First-principles data

Within GGA-PBEsol, WH [P6₃/mmc, no. 194] (-4.5% biaxial strain in the (0001) plane, other dimensions held) is found to have a min. optical phonon freq. at Γ (imag. as negative) of 161.3 cm⁻¹.